PET-OMAD-S+D3(BJ) (machine-learned potential) predicts that SrHfSb2Te2 (P4mm) (-2.25% biaxial strain in the (100) plane) has a total energy per atom referenced to zero strain of 6.059 meV per atom and a ⟨σ_∥⟩ (tension positive) of -1.623 GPa.

DFT (PBEsol) predicts that NaBaBi (P-62m) (+0.75% biaxial strain in the (0001) plane) has a total energy per atom referenced to zero strain of 0.482 meV per atom and a ⟨σ_∥⟩ (tension positive) of 0.338 GPa.

SevenNet-0 (machine-learned potential) predicts that ScInO3 (R32) (+2% biaxial strain in the (0001) plane) has a total energy per atom referenced to zero strain of 8.853 meV per atom and a ⟨σ_∥⟩ (tension positive) of 5.583 GPa.

PET-OMAD-S (machine-learned potential) gives Hg4Te3Se (P-43m) (+1.6% uniaxial strain along [110], other dimensions held) a total energy per atom referenced to zero strain of 1.608 meV per atom and a longitudinal stress in uniaxial tension (+) or compression (−) of 0.983 GPa.

MACE-MPA-0+D3(BJ) (machine-learned potential) gives YScGaN3 (yttrium scandium gallium nitride) (Imm2, #44) (biaxial ε_∥ = -3%, (001) plane) a total energy per atom referenced to zero strain of 26.86 meV per atom and a ⟨σ_∥⟩ (tension positive) of -12.80 GPa.

EAM (force field) gives Fe5Pt3Ni2 (P4/mmm) (-3% biaxial strain in the (100) plane) a total energy per atom referenced to zero strain of 13.97 meV per atom and a ⟨σ_∥⟩ (tension positive) of -5.942 GPa.

MACE-MPA-0 (machine-learned potential) predicts that Ba2GaTaO6 (barium gallium tantalum oxide) (P4/mmm, #123) (+2.4% biaxial strain parallel to (100), zero out-of-plane strain) has a total energy per atom referenced to zero strain of 14.71 meV per atom and a ⟨σ_∥⟩ (tension positive) of 6.645 GPa.

PET-MAD-S 1.6+D3(BJ) (machine-learned potential) gives Cd2ZnCl6 (cadmium zinc chloride) (C2/m, #12) (+1.6% biaxial strain parallel to (010), zero out-of-plane strain) a total energy per atom referenced to zero strain of 2.031 meV per atom and a ⟨σ_∥⟩ (tension positive) of 0.823 GPa.

PET-OMAD-S (machine-learned potential) predicts that Mg2CdO3 (C2/m) (-0.75% biaxial strain in the (100) plane) has a total energy per atom referenced to zero strain of 1.024 meV per atom and a ⟨σ_∥⟩ (tension positive) of -2.070 GPa.

PET-OMat-S (machine-learned potential) gives VNbO4 (vanadium niobium oxide) (Cmmm, #65) (biaxial ε_∥ = +1.6%, (001) plane) a total energy per atom referenced to zero strain of 5.143 meV per atom and a ⟨σ_∥⟩ (tension positive) of 4.349 GPa.

DFT (PBEsol) gives CsCl-type RbCl (+2.4% biaxial strain parallel to (110), zero out-of-plane strain) a total energy per atom referenced to zero strain of 4.119 meV per atom and a ⟨σ_∥⟩ (tension positive) of 0.973 GPa.

PET-OMat-S (machine-learned potential) predicts that the Hf-Zr-Au-In compound HfZr3Au6In6 (I-42m, #121) (biaxial ε_∥ = -2.4%, (001) plane) has a total energy per atom referenced to zero strain of 7.780 meV per atom and a ⟨σ_∥⟩ (tension positive) of -2.675 GPa.

r2SCAN+SOC predicts that CuAu-ordered Ga2SbAs (P-4m2, #115) (biaxial ε_∥ = +1%, (001) plane) has a total energy per atom referenced to zero strain of 1.680 meV per atom and a ⟨σ_∥⟩ (tension positive) of 1.011 GPa.

SevenNet-l3i5 (machine-learned potential) gives CdZnS2 (P-4m2) (+1% biaxial strain in the (110) plane, other dimensions held) a total energy per atom referenced to zero strain of 1.871 meV per atom and a ⟨σ_∥⟩ (tension positive) of 1.271 GPa.

DFT (PBE) predicts that GeSi2N4 (P2_1/m, #11) (+1.6% biaxial strain parallel to (001), zero out-of-plane strain) (remark: doubtful) has a total energy per atom referenced to zero strain of 8.509 meV per atom.

rigid-ion Morse (force field) gives B1 MgO (biaxial ε_∥ = -0.8%, (001) plane) a total energy per atom referenced to zero strain of 1.283 meV per atom and a ⟨σ_∥⟩ (tension positive) of -2.753 GPa.

DFT (PBEsol) predicts that Ge2BiSb3Te8 (Cm, #8) (under uniaxial strain of -2.4% in the [100] direction, other dimensions fixed) has a total energy per atom referenced to zero strain of 3.682 meV per atom and a longitudinal stress in uniaxial tension (+) or compression (−) of -1.608 GPa.

Stillinger-Weber (force field) gives CdZn3S3Se (R3m, #160) (under uniaxial strain of -0.5% in the [0001] direction) a total energy per atom referenced to zero strain of 0.186 meV per atom and a longitudinal stress in uniaxial tension (+) or compression (−) of -0.549 GPa.

DFT (PBEsol) predicts that SiO2 (Cmce, #64) (under uniaxial strain of +1% in the [010] direction) has a total energy per atom referenced to zero strain of 0.213 meV per atom and a longitudinal stress in uniaxial tension (+) or compression (−) of 0.442 GPa.

PET-OMAD-S+D3(BJ) (machine-learned potential) gives BaZn2As2 (barium zinc arsenide) (Pnma, #62) (under uniaxial strain of +3% in the [100] direction, other dimensions fixed) a total energy per atom referenced to zero strain of 4.397 meV per atom and a longitudinal stress in uniaxial tension (+) or compression (−) of 2.156 GPa.

SevenNet-l3i5+D3(BJ) (machine-learned potential) predicts that HfZrGe2O8 (I-4, #82) (biaxial ε_∥ = +2%, (001) plane) has a total energy per atom referenced to zero strain of 10.82 meV per atom and a ⟨σ_∥⟩ (tension positive) of 8.094 GPa.

rigid-ion Morse (force field) predicts that argutite (GeO2) (+2% biaxial strain parallel to (001), zero out-of-plane strain) has a total energy per atom referenced to zero strain of 13.25 meV per atom and a ⟨σ_∥⟩ (tension positive) of 10.57 GPa.

PET-OMAD-S (machine-learned potential) predicts that In3GaSbP3 (R3m, #160) (-1.5% biaxial strain parallel to (0001), zero out-of-plane strain) has a total energy per atom referenced to zero strain of 5.260 meV per atom and a ⟨σ_∥⟩ (tension positive) of -2.214 GPa.

DFT (PBEsol) predicts that LaBiAl2O6 (lanthanum bismuth aluminum oxide) (R32, #155) (biaxial ε_∥ = +3%, (0001) plane) has a total energy per atom referenced to zero strain of 24.38 meV per atom and a ⟨σ_∥⟩ (tension positive) of 11.74 GPa.